Task: estimate the r2SCAN-D4//ωB97X-D3(BJ) result for the gas-phase dissociative electron attachment e⁻ + Ni(MeCp)(OH) → Ni(MeCp)⁻ + OH (remark: not checked against measurements; a ground state's spin is unsure).
Answer: 0 K thermochemical threshold energy 3.51 eV

Q: What does HSE06 give for Al replacing Ga next to N replacing O (Al(Ga)–N(O)) in InGaZnO₄ in P2/m (ordered cation arrangement, most stable geometry at each charge q) (remark: the pair may not be bound; the supercell may bias an open shell's anisotropy; its two charges lie on unlike sites or axes; not checked against measurements)?
A: The (+2/0) charge transition level above the VBM at -1.5% hydrostatic volume change is 1.048 eV, the (+2/0) charge transition level above the VBM at +1.5% hydrostatic volume change is 1.235 eV, the ε(+2/0) − E_VBM at -2% biaxial (001) strain is 1.283 eV, the ε(+2/0) − E_VBM at +2% biaxial (001) strain is 1.048 eV, the (+2/0) charge transition level above the VBM at -1% strain under uniaxial stress along [100] is 1.128 eV and the (+2/0) charge transition level above the VBM at +1% strain under uniaxial stress along [100] is 1.155 eV.

Q: What does r2SCAN+rVV10//rev-vdW-DF2 give for an adlayer of WCp on Si-terminated tetragonal WSi2(112) (1.66 nm² surface supercell) (remark: not checked against measurements; the surface itself rearranges; at best metastable in rev-vdW-DF2; a forced packing, past saturation)?
A: The average formation energy per adsorbate at a coverage of 5.4 nm⁻², relative to bulk W and gas-phase CH₄ and H₂ is 7.48 eV.

Q: What does r2SCAN-D4//ωB97X-D3(BJ) give for the gas-phase dissociative electron attachment e⁻ + SnCl3(dmae) → SnCl3⁻ + dmae (dmae: 2-dimethylaminoethoxo) (remark: not checked against measurements)?
A: The 0 K thermochemical threshold energy is -0.69 eV.

Task: estimate the r2SCAN result for an O atom (bonded to 3 Ga; 3.50 Å from the defect) at interstitial H (charge +1; as a hydroxyl; nearest metals Ga at 2.4 Å, Zn at 2.5 Å, Ga at 2.7 Å, Ga at 2.8 Å and Zn at 2.8 Å) in Ga-Zn-O in the amorphous phase (Ga:Zn at. ratio 2:1) (remark: not checked against measurements; a learned potential made the glass; without the cell's charged background, about 0.2 eV higher per unit of positive charge; with the core hole its sign may differ).
Answer: initial-state O 1s core-level binding energy shift relative to the O average in the defect-free film 0.23 eV and O 1s binding energy shift in the initial-state approximation, relative to the same atom without the defect 0.22 eV

Task: estimate the B2GP-PLYP-D3(BJ)//ωB97X-D3(BJ) result for the gas-phase dissociative electron attachment e⁻ + Ru(C2Me2)(CO)3 → Ru(CO)3⁻ + MeC≡CMe (C2Me2: 2-butyne) (remark: not checked against measurements).
Answer: 0 K thermochemical threshold energy 0.03 eV

Q: What does r2SCAN on HSE06 geometries give for interstitial Si in 4H-SiC in P63mc (4H polytype, charge -1, spin 1/2, about C1 symmetry, nucleus: Si with 2 C at 1.84 to 1.87 Å and 4 Si at 2.04 to 2.55 Å, part of the defect, 2.04 Å from the atom with the most spin) (remark: this charge is never the stable one; rough, as it's sensitive to the k-mesh; the isotropic part lacks core polarization)?
A: The ²⁹Si isotropic hyperfine coupling constant is -2.28 MHz and the ²⁹Si dipolar hyperfine coupling T (A∥ = a_iso + 2T) is -4.12 MHz.

Task: estimate the RPBE//rev-vdW-DF2 result for H atom transfer from adsorbed CHC to the Si-terminated Mo₃Si(110) surface, leaving C2*.
Answer: intrinsic activation energy of the surface step, from the adsorbed reactant 1.02 eV

Task: estimate the r2SCAN+rVV10 result for the reaction [C4H12NSi]* + Mo(cht)(CO)3 → [C4H12NSi]Mo(cht)(CO)2* + CO (Mo(cht)(CO)3 = tricarbonyl(cycloheptatriene)molybdenum) at a full inhibitor layer of bis(dimethylamino)dimethylsilane (bound by SiMe2(NMe2)2 + H* → SiC4H12N* + C2H7N; 1.8 per nm²) on a-Al₂O₃ with a surface OH coverage of 7.2 per nm² (1.11 nm² surface unit cell) (remark: not checked against measurements; a spectator ligand has slipped on or left its metal; an unconfirmed saddle; one patch of a glass that a learned potential made; the slab has a lower form).
Answer: transition-state energy referenced to the reactants at infinite separation 1.13 eV and activation energy from the adsorbed state 1.80 eV

Q: What does r2SCAN+rVV10//PBE0-D3(BJ) give for the gas-phase reaction CH3C(CH2)NH2 → CH3C(CH2)NH + H?
A: The ΔrH(298 K) is 353.7 kJ/mol.

Q: What does r2SCAN+rVV10 give for wurtzite GaN with Sc on 16.7% of the cation sites (stress-free, one quasi-random Ga40Sc8N48 cell) (remark: not checked against measurements)?
A: The square of the thickness-mode electromechanical coupling factor kt is 4.3 %.

Task: estimate the r2SCAN+rVV10 result for a cluster of 3 Co atoms on the bare ZrN(100) surface (lowest-energy 2D structure, lying flat) (remark: its magnetic state differs between methods).
Answer: shortest Co-Co internuclear distance in the cluster 2.37 Å, shortest bond length to surface N 1.89 Å, cluster charge by Bader (QTAIM) partitioning -0.67 e, net Hirshfeld spin moment of the cluster 5.4 μ_B and cluster/support interaction energy with the isolated cluster kept at its adsorbed geometry (positive for attraction) 6.57 eV

Q: What does r2SCAN+rVV10 give for the reaction O-H* + Mn(EtCp)2 → O-Mn(EtCp)* + EtCpH (first ligand exchange) on α-cristobalite SiO2(101) with 4.9 single silanols per nm² (1.63 nm² cell) (remark: not checked against measurements)?
A: The E_des (product) is 1.12 eV.

Q: What does ωB97X-D3(BJ) give for gaseous GeH2(NCMe)⁻ (doublet, in loosely held pieces, anion of: (acetonitrile)dihydridogermanium)?
A: The zero-point energy EZP is 1.550 eV.

Q: What does rev-vdW-DF2 on r2SCAN+rVV10 geometries give for one triplet O2 molecule in a-SiN:H with 20 at.% H (Si₄₄N₆₂H₂₆ model) (most favorable site in one cell, center to nearest glass atom 2.13 Å before insertion, shortest contact after insertion 2.15 Å for O–H) (remark: not checked against measurements; the glass is a bond-switching model; the search can miss sites where the gas takes an electron or reacts)?
A: The incorporation energy relative to the isolated gas species (negative if bound) is 0.26 eV.

Q: What does HSE06-D3//r2SCAN+rVV10 give for B₂H₆ on free-standing monolayer MoS₂ with 1/16 of the top-layer S atoms removed (adsorbed without dissociation, 0.72/nm²) (remark: not checked against measurements)?
A: The adsorption energy (negative if bound) is -0.39 eV.

Task: estimate the PBEsol result for perovskite-phase SrTiO₃ with Ca occupying 4 of the Sr sites in 8 formula units (one quasi-random cell, (001) film at -1% biaxial strain, space group Pm) (remark: not checked against measurements; for one orientation of the dopants).
Answer: frequency of the lowest optical mode at Γ in the 40-atom cell without LO-TO splitting 40 cm⁻¹ and highest zone-centre optical phonon frequency in the 40-atom cell without LO-TO splitting 823 cm⁻¹

Q: What does r2SCAN ΔSCF on r2SCAN+rVV10 geometries give for a surface Ir atom (bonded to 9 Ir, and to I of the adsorbate; 1.2 Å below the adsorbate-free surface's top heavy atom; one of 3 alike) beside intact adsorbed HfI4 on Ir(111) surface with a 1/4 ML (2×2) oxygen overlayer in fcc hollow sites (θ = 0.98 nm⁻²) (remark: its lab check passed, but had no case like this; partly dissociated, with a bond stretched by over 18%; at best metastable, as a reacted form is lower; a bond of the surface opens)?
A: The Ir 4f7/2 core-level binding energy relative to EF (calibrated against one experimental peak) is 60.36 eV, the binding energy offset of the iridium 4f7/2 photoemission peak from the substrate's own peak is -0.45 eV, the initial-state contribution to the Ir 4f7/2 core-level shift relative to the substrate peak is -0.49 eV and the screening component of the substrate-referenced iridium 4f7/2 binding-energy shift is 0.04 eV.

Task: estimate the r2SCAN+rVV10 result for GaN (wurtzite), Mg content 12.5% and Hf content 12.5% of cation sites (zero stress, single Ga₃₆Mg₆Hf₆N₄₈ SQS, monodomain state) (remark: not checked against measurements).
Answer: piezoelectric constant e33 1.53 C m⁻², piezoelectric constant e31 -0.54 C m⁻², piezoelectric constant e15 -0.27 C m⁻² and e31,f -1.16 C m⁻²

Task: estimate the LAK ΔSCF on r2SCAN geometries result for a Hf atom (bonded to 6 O at 1.97 to 2.33 Å and 1 N at 2.54 Å; 2.5 Å into the amorphous HfO2 from the electrode's outer plane) in a stack of amorphous HfO₂ layer between (001)-oriented TiN electrodes with an additional 5.2 oxygen atoms per square nanometre (remark: atoms' shifts narrowly missed their lab check; one small model of the interface; the stack has a lower, rebuilt form; the oxide's binding energies are probably too high).
Answer: Hf 4f binding energy relative to gas-phase HfF₄ (solid referenced to the Fermi level, gas to the vacuum level) -9.03 eV

Task: estimate the scalar-relativistic r2SCAN result for an isolated pair of neutral P and K atoms (lowest electronic state found, spin-unrestricted).
Answer: expectation value of S² at a separation of 0.45 Å 0.00, expectation value of S² at a separation of 0.5 Å 0.00, expectation value of S² at a separation of 0.6 Å 0.00, expectation value of S² at a separation of 0.7 Å 2.01, expectation value of S² at a separation of 0.8 Å 6.02 and expectation value of S² at a separation of 0.9 Å 0.00

Task: estimate the r2SCAN+rVV10 result for a slab model of the orthorhombic Pca21 HfO₂ (011) surface (free-standing, 8 cation layers) (polar c axis, +1.5% in-plane biaxial strain, unpassivated) (remark: not checked against measurements; includes the effect of the field from its faces' net charge; it may have no barrier to the lower form; only metastable).
Answer: slab excess energy over the equally strained bulk, divided by the combined area of both faces 2.086 J/m^2, excess energy over the strain-free bulk monoclinic polymorph (P21/c) 685.8 meV per cation and relative energy (vs. this slab's lowest-energy structure found) 83 meV per cation

Q: What does rev-vdW-DF2 give for SiN(CH₃)₂* on Mo(110)?
A: The net QTAIM charge on the adsorbate is -0.18 e, the Δφ on adsorption at 1.12 nm² per adsorbate is -0.54 eV and the wavenumber of the stiffest harmonic adsorbate mode is 3004 cm⁻¹.

Task: estimate the r2SCAN+rVV10 on rescaled rev-vdW-DF2 geometries result for Si-terminated MnP-type RhSi(011) with one Si atom replaced by Sb at a depth of 2.6 Å (c > a > b cell setting) (remark: the same calculation in rev-vdW-DF2 missed its lab check on pure metals).
Answer: E_form(Sb_Si) with respect to SbH₃(g) − 3/2 H₂(g) and solid Si -0.03 eV and E_seg (vs. equivalent site 4.2 Å deep, negative when this site is preferred) -0.08 eV

Q: What does harmonic transition-state theory on RPBE//rev-vdW-DF2 give for the reaction Rh(cod)(Cp)* → Rh(cyclo[CCHCHCHCH])(cod)* + H* on Rh(111) precovered with 5.7 NH per nm² (1.57 nm² cell, cod: 1,5-cyclooctadiene) (remark: may be too fast, as any rise to the separated fragments isn't counted; the reactant is unbound in this method, so this means little)?
A: The log10 kf(200 °C) in s⁻¹ is -1.4, the log10 kf(300 °C) in s⁻¹ is 1.0 and the log10 kf(400 °C) in s⁻¹ is 2.8.

Task: estimate the r2SCAN result for an isolated 3.07 nm thick (100) slab of NiSi in Pnma (48-atomic-layer slab, Si-terminated on both sides, unrelaxed spacing of 0.87 Å to the subsurface Ni layer, T = 300 K, transport along [010], projected onto atomic spheres).
Answer: fraction of the ballistic conductance carried by surface states (more than 75% of their weight within 5 Å of the surface) 4 %

Task: estimate the r2SCAN result for the 180° domain wall on the (314̄0) plane in wurtzite BeO (an IDB* broken by a kink at every 3.5 cells, which steps forward by shifting these kinks along, with both directions across the polar axis strained by +2%) (remark: not checked against measurements).
Answer: domain wall energy density 217.7 mJ/m², energy barrier for domain-wall motion by one step, per unit area 128.6 mJ/m² and polarization jump across the domain wall 237.2 μC/cm²

Task: estimate the PBEsol result for wurtzite AlN with Y on 16.7% of the cation sites ((0001) film at 0% biaxial strain, one quasi-random Al40Y8N48 cell, single domain) (remark: not checked against measurements).
Answer: C11 298 GPa, C12 136 GPa, C13 117 GPa, C33 265 GPa and C44 89 GPa

Task: estimate the RPBE on rescaled r2SCAN geometries (VASP) result for Ru-site As at the (111) ISF in Ru in Fm3̄m (remark: not checked against measurements; the reference site may not be converged).
Answer: segregation energy at the site closest to the fault plane (negative = bound) 0.491 eV and segregation energy at the lowest-energy site near the fault (negative = bound) -0.030 eV

Q: What does LAK on r2SCAN geometries give for an O atom (bonded to 3 In and 1 Ga; 3.60 Å from the defect) at interstitial H (charge -1; as a hydroxyl; nearest metals Ga at 2.4 Å, In at 2.5 Å, Ga at 2.6 Å, In at 2.6 Å and In at 2.7 Å) in In-Ga-O in the amorphous phase (In:Ga at. ratio 2:1) (remark: such values missed their lab check; a learned potential made the glass; metals trap two of the electrons, and in HSE06 such forms are almost never as stable as charge +1)?
A: The oxygen-17 quadrupolar coupling C_Q is 1.48 MHz.

Task: estimate the B3LYP-D4/C-PCM result for the second transition state in the aqueous cleavage of the Si-N bond of Si(NH2)(OH)2-NHSiH3 (a cluster model of silicon nitride) by HF with H3O⁺ (3 further explicit waters, etchant at 1 mol/L, its parts already together, associative path; at this point: H transfer).
Answer: Si–N_LG distance (LG: leaving group) 1.791 Å and magnitude of the unstable-mode frequency 964 cm⁻¹

Task: estimate the r2SCAN+rVV10 result for a free-standing (100) film of 5 cation layers cut from body-centred tetragonal (P42/mnm) AlN (hkl relative to a 5.3 Å × 5.3 Å × 3.1 Å cell, unpassivated) (remark: not checked against measurements; the k-mesh can miss a band edge).
Answer: depth of the bulk conduction band minimum below the mean vacuum level of the two faces 1.72 eV